Computed values

We ran GW (G₀W₀@HSE06) on a neutral Sr self-interstitial in distrontium stannate (Sr₂SnO₄) (No. 55) (supercell of 28 atoms) and found that its calculated energy separation between the highest filled and lowest empty states is 1.639 eV. When ordered InTe₀.₅Se₀.₅ (No. 186) is calculated with vdW-DF2, the lowest zone-centre optic mode frequency (negative when imaginary) is 12.43 cm^-1. We ran r2SCAN-L on an Al-for-Sn substitution in SnSb₂Te₄ (No. 166) (site fraction 1/4) (remark: doubtful: it includes the strain energy of another functional's geometry) and found that its substitution energy is 0.34 eV. When a neutral vacancy on the C sublattice (next to 6 Nb) in Nb₅WC₂N₄ (No. 156) (48-atom simulation cell, with respect to the elemental phases) is calculated with PBEsol, the formation energy E_f is 2.10 eV. When W₃MoS₃Se₅ (No. 6) is calculated with r2SCAN+rVV10, the a-axis lattice constant is 5.625 angstrom, the lattice parameter b is 3.252 angstrom and the unit-cell parameter c is 12.99 angstrom. When a neutral vacancy on the Sn sublattice in Mg₂Au₄Sn (No. 12) (supercell of 42 atoms) is calculated with r2SCAN+SOC, the DOS within ~0.4 eV of EF is 0.294 states/eV per atom. We ran PET-OMat-S (machine-learned potential) on the (100) surface plane of Ni₂AgSn (No. 40) (8.8 Å slab) and found that its specific surface energy is 0.87 J/m^2. We ran LDA on the (101) surface plane of rubidium hexaiodopalladate(IV) (Rb₂PdI₆) (No. 87) (19.0 Å slab) and found that its E_vac − E_CBM is 5.42 eV. When Hf₂RuAu₆ (No. 12) is calculated with MVS, the DOS within ~0.2 eV of EF is 0.356 states/eV per atom. When the (001) surface of FeNi2 (Cmcm) (8.7 Å film) is calculated with r2SCAN, the average nearest-neighbor distance is 2.435 angstrom, the vertical distance between the film's topmost and bottommost nuclei is 7.111 angstrom and the separation of the closest pair of atoms is 2.400 angstrom. When the (101̄0) surface plane of V₂ZnN (No. 194) (12.4 Å slab) is calculated with BEEF-vdW, the workfunction is 4.26 eV. We ran HSE06 on a neutral vacancy on the Br sublattice (site 1 of 3) in PbGe₂Br₆ (No. 166) (supercell of 36 atoms) (remark: doubtful: the cells may differ in a second way, such as a distortion that only some of them made, so their differences needn't come from the stated change) and found that its calculated largest energy gap near the Fermi level is 0.940 eV. When LaPd2Ga (R-3m) is calculated with WC, the DOS within ~0.2 eV of EF is 0.531 states/eV per atom and the mean magnitude of the group velocity on the Fermi surface is 5.253 10⁵ m/s. When Y₂Ni₂Sn (No. 71) is calculated with v2-sregTM, the DOS within ~0.2 eV of EF is 0.731 states/eV per atom. When Si substituting for Ge in Co4Ga3Ge (R3) (1 in 4) is calculated with r2SCAN (remark: doubtful: two programs disagree under PBEsol), the total spin magnetic moment of the cell is 12.96 μB. When RhCo2NiAl4 (R-3m) is calculated with PET-OMat-S (machine-learned potential), the average volume per atom is 12.3 Å³ per atom. When the (100) surface of Cd2HgTe3 (Pmn21) (4.6 Å film) is calculated with PBEsol, the specific surface energy is 0.20 J/m^2. When Ba₂Ta₂O₇ (No. 12) is calculated with HSE06, the calculated band gap is 5.73 eV. We ran PBEsol on a neutral Ir-on-Pt antisite in V2Ir3Pt3 (P-6m2) (24-atom cell) and found that its DOS within ~0.4 eV of EF is 0.805 states/eV per atom. When a neutral P antisite on the Al site (site 5 of 6) in Al₃N₂P (No. 8) (36-atom simulation cell, with respect to the elemental phases) is calculated with PET-OMat-S (machine-learned potential), the formation energy E_f is 2.33 eV. We ran M08-SO on Ga₂Al₃BN₆ (No. 146) and found that its calculated largest energy gap near the Fermi level is 7.634 eV and its calculated energy separation between the highest filled and lowest empty states is 7.634 eV. When a neutral Si antisite on the Ti site in HfTiMoSi₆ (No. 3) (36-atom simulation cell, with respect to the elemental phases) is calculated with r2SCAN, the formation energy E_f is 4.74 eV. We ran r2SCAN on a N-for-O substitution in KAlC₂O₆ (No. 148) (4.17% N-doped) and found that its total spin magnetic moment of the cell is 1 μB and its maximum atom-resolved spin moment is 0.460 μB. When an In-for-Al substitution (site 2 of 2) in Hf₄Nb₂Al₃C₃ (No. 15) (site fraction 1/6) is calculated with r2SCAN, the a-axis lattice constant is 9.655 angstrom, the lattice parameter b is 5.575 angstrom, the unit-cell parameter c is 14.60 angstrom, the average of the 12 shortest interatomic distances from the doping site is 3.116 angstrom and the change in average atomic volume is 1.215 %.